Computed values

* ZB gallium monoarsenide, V(Ga)-Zn(Ga) pair, N↑ − N↓ equivalent to 1 μB at q = -1 and 0 μB at q = -2: HSE06 + one-dimensional multiphonon theory (remark: the same atoms are lower as another defect; the spin is unsure; the pair isn't bound at some charges; from an extrapolated curve; other routes probably dominate; such values missed their lab check badly, and real capture can be far faster) σn (direct multiphonon, 300 K, q = -1) 3.1e-24 cm², σn (direct multiphonon, 450 K, q = -1) 3e-22 cm², electron capture coefficient Cn at 300 K by direct multiphonon capture, initial charge state -1 1.5e-16 cm³/s, direct MPE hole capture cross section at 300 K (initial charge -2) 1e-15 cm², direct MPE hole capture cross section at 150 K (initial charge -2) 3.2e-17 cm², direct MPE hole capture cross section at 450 K (initial charge -2) 5.6e-15 cm²
* exchange reaction RuH2F3(g) + AlH3(g) → RuH3F2(g) + AlH2F(g): ωB97X-D3(BJ) (remark: a species has a lower, rearranged form; a species is a high-lying doublet, not what would really form) entropy change of the reaction at 298 K and 1 bar 18.3 J/(mol K), zero-point energy difference (products minus reactants) 0.8 kJ/mol
* a-In-Zn-O (cation ratio In:Zn = 5:1), O atom (neighbours In at 2.14 Å (which has 6 O), In at 2.16 Å (6 O), In at 2.17 Å (5 O), In at 2.21 Å (5 O); 3.04 Å from the defect) at an O vacancy (charge 0; the missing O was bonded to 3 In; nearest metals In at 2.3 Å, In at 2.3 Å, In at 2.4 Å, In at 2.8 Å and In at 3.2 Å), broadened by 1 eV, energy scale aligned to the experimental peak of ZnO: r2SCAN with half a core hole (remark: not checked against measurements; a learned potential made the glass) O K-edge absorption cross section at the 1st of 3 peaks 1.21 Mb, σ_abs at O K-edge peak 2 of 3 0.78 Mb, O K-edge XANES intensity at the top of peak 3 of 3 (as a cross section) 0.75 Mb
* amorphous Na2Si2O5, reaction Na-O + H2 → Na-H + H-O of one molecule with one Na-O bond, at one 2.41 Å bond picked for a low transition state, with the attacked Na bonded to 4 O, and the leaving O to 1 Si and 4 Na at angles of 76°, 89°, 112° and 137° to the bond: r2SCAN on r2SCAN+rVV10 geometries (remark: barely checked against measurements; a learned potential made the glass; other bonds change too; probably about 0.2 eV too low, to judge by coupled cluster on molecules; the search is unsure in glasses with a metal) transition state energy ETS (referenced to the free gas and pristine glass) 1.54 eV
* PH* dissociation to H* and P* on the Rh(100) surface: harmonic transition-state theory on RPBE//rev-vdW-DF2 (remark: the saddle is mainly another motion than the bond's breaking) log10(k1/s⁻¹), forward step, T = 200 °C 7.1, log10(k1/s⁻¹), forward step, T = 300 °C 8.2, log10(k1/s⁻¹), forward step, T = 400 °C 8.9, log10 of the reverse rate constant in s⁻¹ at 300 °C, per site at unit coverages 4.6
* N at the Σ17 [001] (530) STGB in W (bcc), boundary loaded with 1.14 solute atoms per nm²: DFT (r2SCAN) (remark: this method missed its lab check) ΔE_seg of the lowest-energy segregation site vs. the most stable bulk W site (negative = favourable) -2.59 eV
* the reaction Si3H8* → SiH3SiHSiH3* + H* on Ni-terminated δ-Ni2Si(100) (axes b < a < c) precovered with 5.7 Cl per nm², 1.05 nm² cell: harmonic transition-state theory on rev-vdW-DF2 (remark: this method missed its lab check on clean surfaces' barriers) log10 of the reverse rate constant in s⁻¹ at 300 °C, per site at unit coverages 7.1, log10 of the reactive sticking probability at 300 °C, assuming no blocking by the layer 0.0
* amorphous phase of In-Ga-Zn-O with 1:1:2 cation stoichiometry, O atom (bonded to 1 Ga and 2 Zn; 3.97 Å from the defect) at interstitial H (charge -1; as a hydroxyl; nearest metals Zn at 2.4 Å, Zn at 2.5 Å, Zn at 2.5 Å, Ga at 2.5 Å and Zn at 2.9 Å): DFT (r2SCAN) (remark: not checked against measurements; a learned potential made the glass; it may ionize in a larger cell; metals trap two of the electrons, and in HSE06 such forms are almost never as stable as charge +1; without the cell's charged background, about 0.2 eV higher per unit of positive charge; with the core hole its sign may differ) initial-state O 1s binding energy relative to the average for oxygen in the defect-free film -0.54 eV, initial-state O 1s core-level shift (CLS) from the same atom's binding energy in the pristine structure 0.18 eV
* h-BN [P63/mmc], O on N's site next to interstitial H, at the measured lattice, charge +1, spin 1/2, about Cs symmetry, nucleus: O with 3 B at 1.47 to 1.55 Å, part of the defect, 2.21 Å from the atom with the most spin: hybrid DFT (HSE06) isotropic part of the ¹⁷O hyperfine tensor -30.4 MHz, electron–nuclear dipolar coupling constant T for ¹⁷O (A∥ = A_iso + 2T) -6.89 MHz, CQ(¹⁷O) 5.60 MHz, η 0.18, Voronoi spin population of the atom 0.038 electrons, site-projected net spin of s character (PAW sphere) 0.003 electrons
* HO2⁻-mediated oxidation of the Si-C linkage of Si(OH)F2-CH3 (cluster model of low-k OSG) in water, stepwise oxidative pathway, 1 M etchant, 3 added explicit waters: LC-ωPBE-D3(BJ)/SMD//B3LYP-D4 (remark: this method missed its lab check; the change with temperature is unreliable) lg(k/s⁻¹) per bond from Eyring theory at 80 °C and c(etchant) = 1 mol/L -8.5
* a bilayer of WSSe (Se-W-S from the bottom) on WSSe (S-W-Se from the bottom) in AbA BcB stacking, at +2% biaxial strain, sites lettered from the bottom, anions in capitals: rev-vdW-DF2 with spin-orbit coupling (remark: not checked against measurements) K-point splitting of the top two valence bands 60 meV, interlayer electrostatic potential difference (top minus bottom, averaged over each layer's atoms) -45.3 mV
* vacancy-compensated Ba-doped Pca2₁ HfO2, Ba on 6.25% of cation sites and vacancies on 3.12% of O sites, 0% biaxial strain relative to the polar phase's (111) plane, lowest-energy orientation for this phase, one Hf30Ba2O62 SQS cell: r2SCAN+rVV10 average volume per cation 33.73 Å^3, mean of the two in-plane normal stresses (positive in tension) -0.2 GPa